{"compound": "TiTaO4", "space_group": "Pnc2, orthorhombic", "method": "PBEsol+DMFT", "largest persistent d-electron local moment in the paramagnet [μB]": 0.927, "largest equal-time local magnetic moment of any d shell [μB]": 1.330}
{"compound": "ZrNi4Sb", "space_group": "F-43m, cubic", "system": "+2.4% biaxial strain in the (001) plane", "method": "PBEsol+DMFT", "largest persistent d-electron local moment in the paramagnet [μB]": 0.138, "largest equal-time local magnetic moment of any d shell [μB]": 1.009, "QP mass enhancement": 1.591}
{"compound": "Hf8NiCo3", "space_group": "P4/mmm, tetragonal", "method": "PBEsol+DMFT", "largest persistent d-electron local moment in the paramagnet [μB]": 0.609, "largest equal-time local magnetic moment of any d shell [μB]": 1.516, "QP mass enhancement": 1.563}
{"compound": "ZrNi8", "space_group": "I4/mmm, tetragonal", "system": "on the lattice of ZrIr8", "method": "PBEsol+DMFT", "largest persistent d-electron local moment in the paramagnet [μB]": 0.369, "largest equal-time local magnetic moment of any d shell [μB]": 1.047, "QP mass enhancement": 2.663}
{"compound": "Sc3Rh2Pt", "space_group": "P4/mmm", "system": "-2% biaxial strain in the (001) plane", "method": "PBEsol+DMFT", "largest persistent d-electron local moment in the paramagnet [μB]": 0.024, "largest equal-time local magnetic moment of any d shell [μB]": 1.175, "QP mass enhancement": 1.029}
{"compound": "NiCrSb2", "space_group": "P6_3/mmc, hexagonal", "system": "on the lattice of NiWSb2", "method": "PBEsol+DMFT", "largest persistent d-electron local moment in the paramagnet [μB]": 3.568, "largest equal-time local magnetic moment of any d shell [μB]": 3.790}
{"compound": "La2PdCdSb2O2", "space_group": "P-4m2", "method": "PBEsol+DMFT", "largest persistent d-electron local moment in the paramagnet [μB]": 0.017, "largest equal-time local magnetic moment of any d shell [μB]": 0.641, "QP mass enhancement": 1.012}
{"compound": "Hf3Zr3PtNi", "space_group": "R3", "method": "PBEsol+DMFT", "largest persistent d-electron local moment in the paramagnet [μB]": 0.054, "largest equal-time local magnetic moment of any d shell [μB]": 1.075, "QP mass enhancement": 1.030}
{"compound": "BaLaFeTaO6", "space_group": "I-4, tetragonal", "system": "-1.6% uniaxial strain along [100]", "method": "PBEsol+DMFT", "largest persistent d-electron local moment in the paramagnet [μB]": 3.808, "largest equal-time local magnetic moment of any d shell [μB]": 3.838}
{"compound": "V2CO", "space_group": "P6_3/mmc, hexagonal", "method": "PBEsol+DMFT", "largest persistent d-electron local moment in the paramagnet [μB]": 0.194, "largest equal-time local magnetic moment of any d shell [μB]": 1.764, "QP mass enhancement": 1.333}
{"compound": "Sm2Ir3PdSi4", "space_group": "P-4m2, tetragonal", "method": "PBEsol+DMFT", "largest persistent d-electron local moment in the paramagnet [μB]": 0.038, "largest equal-time local magnetic moment of any d shell [μB]": 0.772, "QP mass enhancement": 1.003}
{"compound": "copper manganese tin sulfide (Cu2MnSnS4)", "space_group": "Aem2, orthorhombic", "method": "PBEsol+DMFT", "largest persistent d-electron local moment in the paramagnet [μB]": 4.404, "largest equal-time local magnetic moment of any d shell [μB]": 4.456}
{"compound": "Nb3B2", "space_group": "P4/mbm, tetragonal", "method": "PBEsol+DMFT", "largest persistent d-electron local moment in the paramagnet [μB]": 0.054, "largest equal-time local magnetic moment of any d shell [μB]": 1.694, "QP mass enhancement": 1.067}
{"compound": "Zr8Co2N", "space_group": "C2/m, monoclinic", "method": "PBEsol+DMFT", "largest persistent d-electron local moment in the paramagnet [μB]": 0.098, "largest equal-time local magnetic moment of any d shell [μB]": 1.441, "QP mass enhancement": 1.056}
{"compound": "RuPtAl2", "space_group": "Fmm2, orthorhombic", "method": "PBEsol+DMFT", "largest persistent d-electron local moment in the paramagnet [μB]": 0.087, "largest equal-time local magnetic moment of any d shell [μB]": 1.368, "QP mass enhancement": 1.073}
{"compound": "NiAg3O6", "space_group": "Cmmm, orthorhombic", "system": "on the lattice of NiCu3O6", "method": "PBEsol+DMFT", "largest persistent d-electron local moment in the paramagnet [μB]": 1.265, "largest equal-time local magnetic moment of any d shell [μB]": 1.573}
{"compound": "Ti3RuCoCu", "space_group": "I4/mmm, tetragonal", "system": "+0.75% biaxial strain in the (001) plane", "method": "PBEsol+DMFT", "largest persistent d-electron local moment in the paramagnet [μB]": 0.532, "largest equal-time local magnetic moment of any d shell [μB]": 1.636, "QP mass enhancement": 1.473}
{"compound": "NiOBr", "space_group": "Pmmn, orthorhombic", "method": "PBEsol+DMFT", "largest persistent d-electron local moment in the paramagnet [μB]": 0.863, "largest equal-time local magnetic moment of any d shell [μB]": 1.479, "QP mass enhancement": 3.022}
{"compound": "NiPd2Fe", "space_group": "P4/mmm", "system": "+1% biaxial strain in the (001) plane", "method": "PBEsol+DMFT", "largest persistent d-electron local moment in the paramagnet [μB]": 2.898, "largest equal-time local magnetic moment of any d shell [μB]": 3.024}
{"compound": "Mn2Ga5", "space_group": "P4/mbm, tetragonal", "system": "+3.6% biaxial strain in the (110) plane", "method": "PBEsol+DMFT", "largest persistent d-electron local moment in the paramagnet [μB]": 2.330, "largest equal-time local magnetic moment of any d shell [μB]": 2.855}
{"compound": "HfTi2Cr2N5", "space_group": "R3m, rhombohedral", "system": "+2.4% biaxial strain in the (0001) plane", "method": "PBEsol+DMFT", "largest persistent d-electron local moment in the paramagnet [μB]": 2.687, "largest equal-time local magnetic moment of any d shell [μB]": 2.963}
{"compound": "K2BaMnV2O8", "space_group": "P-3m1, trigonal", "system": "-1% biaxial strain in the (11-20) plane", "method": "PBEsol+DMFT", "largest persistent d-electron local moment in the paramagnet [μB]": 4.759, "largest equal-time local magnetic moment of any d shell [μB]": 4.785}
{"compound": "NbW2Co4", "space_group": "I4mm, tetragonal", "system": "on the lattice of NbW2Mo4", "method": "PBEsol+DMFT", "largest persistent d-electron local moment in the paramagnet [μB]": 1.805, "largest equal-time local magnetic moment of any d shell [μB]": 1.951}
{"compound": "FeBiO4", "space_group": "I4_1md, tetragonal", "method": "PBEsol+DMFT", "largest persistent d-electron local moment in the paramagnet [μB]": 3.665, "largest equal-time local magnetic moment of any d shell [μB]": 3.820}
{"compound": "chromium thiochloride (CrSCl)", "space_group": "Pmmn, orthorhombic", "system": "-0.5% biaxial strain in the (001) plane", "method": "PBEsol+DMFT", "largest persistent d-electron local moment in the paramagnet [μB]": 3.113, "largest equal-time local magnetic moment of any d shell [μB]": 3.313}
{"compound": "Ir8Cu", "space_group": "I4/mmm, tetragonal", "method": "PBEsol+DMFT", "largest persistent d-electron local moment in the paramagnet [μB]": 0.015, "largest equal-time local magnetic moment of any d shell [μB]": 0.408, "QP mass enhancement": 1.001}
{"compound": "D022 vanadium trialuminide", "method": "PBEsol+DMFT", "largest persistent d-electron local moment in the paramagnet [μB]": 0.163, "largest equal-time local magnetic moment of any d shell [μB]": 1.846, "QP mass enhancement": 1.255}
{"compound": "Sc5Ir4Pd", "space_group": "P4/mmm", "method": "PBEsol+DMFT", "largest persistent d-electron local moment in the paramagnet [μB]": 0.011, "largest equal-time local magnetic moment of any d shell [μB]": 0.728, "QP mass enhancement": 1.003}
{"compound": "Mn3Pd5", "space_group": "P2/m, monoclinic", "method": "PBEsol+DMFT", "largest persistent d-electron local moment in the paramagnet [μB]": 3.979, "largest equal-time local magnetic moment of any d shell [μB]": 4.068}
{"compound": "Ta3TiMn8Ga4", "space_group": "Pm-3m, cubic", "system": "on the lattice of Ta3TiMn8Al4", "method": "PBEsol+DMFT", "largest persistent d-electron local moment in the paramagnet [μB]": 1.098, "largest equal-time local magnetic moment of any d shell [μB]": 2.199, "QP mass enhancement": 2.279}
{"compound": "Fe7Co2", "space_group": "P-3m1, trigonal", "method": "PBEsol+DMFT", "largest persistent d-electron local moment in the paramagnet [μB]": 2.004, "largest equal-time local magnetic moment of any d shell [μB]": 2.449}
{"compound": "V2GaSi", "space_group": "P6_3/mmc, hexagonal", "method": "PBEsol+DMFT", "largest persistent d-electron local moment in the paramagnet [μB]": 0.342, "largest equal-time local magnetic moment of any d shell [μB]": 1.913, "QP mass enhancement": 1.382}